First-principles data

With r²SCAN+rVV10, we obtain for a polar tetragonal (P4mm) BaTiO₃(001) slab between the (001) faces of two short-circuited platinum electrodes (17 cation planes thick, ending in TiO2, at -3% biaxial strain, fcc Pt strained to fit the film, abrupt single-domain model, planes counted from the interface that the polarization points away from) (remark: not checked against measurements) an out-of-plane polar offset Δz(cation–anion) at cation plane 13 of 0.22 Å, an out-of-plane polar offset Δz(cation–anion) at cation plane 14 of 0.22 Å, an out-of-plane polar offset Δz(cation–anion) at cation plane 15 of 0.22 Å, an out-of-plane polar offset Δz(cation–anion) at cation plane 16 of 0.19 Å and an out-of-plane polar offset Δz(cation–anion) at cation plane 17 of 0.27 Å.

Calculations on tetragonal (P4mm) PbTiO₃(001) sandwiched between SrO-terminated SrRuO₃(001) electrodes under short-circuit conditions (17 cation planes thick, ending in TiO2, cubic perovskite SrRuO3 strained to fit the film, abrupt single-domain model, with Hf in place of all the outermost cations at its top interface, polarized toward the top interface, planes counted from the interface that the polarization points away from) with r²SCAN+rVV10 (remark: not checked against measurements) yield an out-of-plane polar offset Δz(cation–anion) at cation plane 13 of 0.22 Å, an out-of-plane polar offset Δz(cation–anion) at cation plane 14 of 0.26 Å, an out-of-plane polar offset Δz(cation–anion) at cation plane 15 of 0.22 Å, an out-of-plane polar offset Δz(cation–anion) at cation plane 16 of 0.24 Å and an out-of-plane polar offset Δz(cation–anion) at cation plane 17 of 0.38 Å.

With r²SCAN+rVV10, we obtain for a polar tetragonal (P4mm) BaTiO₃(001) slab between the (001) faces of two short-circuited silver electrodes (16 cation planes thick, ending in TiO2 below and BaO above, fcc Ag strained to fit the film, abrupt single-domain model, polarized toward the top interface, planes counted from the interface that the polarization points away from) (remark: not checked against measurements) an out-of-plane polar offset Δz(cation–anion) at cation plane 13 of 0.13 Å, an out-of-plane polar offset Δz(cation–anion) at cation plane 14 of 0.12 Å, an out-of-plane polar offset Δz(cation–anion) at cation plane 15 of 0.12 Å and an out-of-plane polar offset Δz(cation–anion) at cation plane 16 of 0.14 Å.

With r²SCAN+rVV10, we obtain for a shorted capacitor of tetragonal (P4mm) PbTiO3 (001) between Pt(001) electrodes (17 cation planes thick, ending in PbO, at -2% biaxial strain, fcc Pt strained to fit the film, abrupt single-domain model, planes counted from the interface that the polarization points away from) (remark: not checked against measurements) an out-of-plane polar offset Δz(cation–anion) at cation plane 13 of 0.59 Å, an out-of-plane polar offset Δz(cation–anion) at cation plane 14 of 0.43 Å, an out-of-plane polar offset Δz(cation–anion) at cation plane 15 of 0.60 Å, an out-of-plane polar offset Δz(cation–anion) at cation plane 16 of 0.44 Å and an out-of-plane polar offset Δz(cation–anion) at cation plane 17 of 0.61 Å.

Calculations on a shorted capacitor of tetragonal (P4mm) PbZr0.5Ti0.5O3 (001) between SrO-ended SrIrO3(001) electrodes (17 cation planes thick, ending in (Zr,Ti)O2, ordered alloy, cubic perovskite SrIrO3 strained to fit the film, abrupt single-domain model, planes counted from the interface that the polarization points away from) with r²SCAN+rVV10 (remark: not checked against measurements) yield an out-of-plane polar offset Δz(cation–anion) at cation plane 13 of 0.28 Å, an out-of-plane polar offset Δz(cation–anion) at cation plane 14 of 0.37 Å, an out-of-plane polar offset Δz(cation–anion) at cation plane 15 of 0.28 Å, an out-of-plane polar offset Δz(cation–anion) at cation plane 16 of 0.36 Å and an out-of-plane polar offset Δz(cation–anion) at cation plane 17 of 0.25 Å.

With r²SCAN+rVV10, we obtain for a shorted capacitor of tetragonal (P4mm) BaTiO3 (001) between V(001) electrodes (17 cation planes thick, ending in BaO, bcc V strained to fit the film, abrupt single-domain model, polarity named as it started, planes counted from the interface that the polarization points away from) (remark: not checked against measurements; the electrode is strained by up to 5.9%; the film lost most of its polarization as it relaxed) an out-of-plane polar offset Δz(cation–anion) at cation plane 13 of -0.11 Å, an out-of-plane polar offset Δz(cation–anion) at cation plane 14 of -0.17 Å, an out-of-plane polar offset Δz(cation–anion) at cation plane 15 of -0.18 Å, an out-of-plane polar offset Δz(cation–anion) at cation plane 16 of -0.23 Å and an out-of-plane polar offset Δz(cation–anion) at cation plane 17 of -0.52 Å.

With r²SCAN+rVV10, we obtain for a shorted capacitor of tetragonal (P4mm) KNbO3 (001) between TiN(001) electrodes (17 cation planes thick, ending in NbO2, rock-salt TiN strained to fit the film, abrupt single-domain model, planes counted from the interface that the polarization points away from) (remark: not checked against measurements; the electrode is strained by up to 6.0%) an out-of-plane polar offset Δz(cation–anion) at cation plane 13 of 0.10 Å, an out-of-plane polar offset Δz(cation–anion) at cation plane 14 of 0.05 Å, an out-of-plane polar offset Δz(cation–anion) at cation plane 15 of 0.05 Å, an out-of-plane polar offset Δz(cation–anion) at cation plane 16 of 0.00 Å and an out-of-plane polar offset Δz(cation–anion) at cation plane 17 of -0.03 Å.

With r²SCAN+rVV10, we obtain for a polar tetragonal (P4mm) BaTiO₃(001) slab between the (001) faces of two short-circuited aluminum electrodes (17 cation planes thick, ending in TiO2, fcc Al strained to fit the film, abrupt single-domain model, planes counted from the interface that the polarization points away from) (remark: not checked against measurements) an out-of-plane polar offset Δz(cation–anion) at cation plane 13 of 0.08 Å, an out-of-plane polar offset Δz(cation–anion) at cation plane 14 of 0.04 Å, an out-of-plane polar offset Δz(cation–anion) at cation plane 15 of 0.02 Å, an out-of-plane polar offset Δz(cation–anion) at cation plane 16 of -0.02 Å and an out-of-plane polar offset Δz(cation–anion) at cation plane 17 of -0.11 Å.

With r²SCAN+rVV10, we obtain for a shorted capacitor of tetragonal (P4mm) PbTiO3 (001) between Rh-ended RhAl(001) electrodes (16 cation planes thick, ending in TiO2 below and PbO above, CsCl-type RhAl strained to fit the film, abrupt single-domain model, polarized away from the top interface, planes counted from the interface that the polarization points away from) (remark: not checked against measurements; the electrode is strained by up to 7.8%) an out-of-plane polar offset Δz(cation–anion) at cation plane 13 of 0.33 Å, an out-of-plane polar offset Δz(cation–anion) at cation plane 14 of 0.25 Å, an out-of-plane polar offset Δz(cation–anion) at cation plane 15 of 0.29 Å and an out-of-plane polar offset Δz(cation–anion) at cation plane 16 of 0.24 Å.

Calculations on a short-circuited CoAl/BaTiO₃/CoAl (001) heterostructure with Co-terminated CoAl and with BaTiO₃ in the tetragonal P4mm phase (16 cation planes thick, ending in TiO2 below and BaO above, CsCl-type CoAl strained to fit the film, abrupt single-domain model, polarized toward the top interface, planes counted from the interface that the polarization points away from) with r²SCAN+rVV10 (remark: not checked against measurements) yield an out-of-plane polar offset Δz(cation–anion) at cation plane 13 of 0.10 Å, an out-of-plane polar offset Δz(cation–anion) at cation plane 14 of 0.07 Å, an out-of-plane polar offset Δz(cation–anion) at cation plane 15 of 0.12 Å and an out-of-plane polar offset Δz(cation–anion) at cation plane 16 of -0.08 Å.

With r²SCAN+rVV10, we obtain for a polar tetragonal (P4mm) KNbO₃(001) slab between the (001) faces of two short-circuited palladium electrodes (16 cation planes thick, ending in NbO2 below and KO above, fcc Pd strained to fit the film, abrupt single-domain model, polarized toward the top interface, planes counted from the interface that the polarization points away from) (remark: not checked against measurements) an out-of-plane polar offset Δz(cation–anion) at cation plane 13 of 0.18 Å, an out-of-plane polar offset Δz(cation–anion) at cation plane 14 of 0.12 Å, an out-of-plane polar offset Δz(cation–anion) at cation plane 15 of 0.19 Å and an out-of-plane polar offset Δz(cation–anion) at cation plane 16 of -0.07 Å.

With r²SCAN+rVV10, we obtain for a short-circuited RhAl/KNbO₃/RhAl (001) heterostructure with Rh-terminated RhAl and with KNbO₃ in the tetragonal P4mm phase (thickness 17 cation planes, terminated by NbO₂, RhAl in the CsCl structure strained to match the ferroelectric, abrupt junctions, single-domain state, plane 1 at the interface that P points away from) (remark: not checked against measurements; the electrode is strained by up to 5.6%) an out-of-plane polar offset Δz(cation–anion) at cation plane 13 of 0.11 Å, an out-of-plane polar offset Δz(cation–anion) at cation plane 14 of 0.06 Å, an out-of-plane polar offset Δz(cation–anion) at cation plane 15 of 0.07 Å, an out-of-plane polar offset Δz(cation–anion) at cation plane 16 of 0.01 Å and an out-of-plane polar offset Δz(cation–anion) at cation plane 17 of 0.08 Å.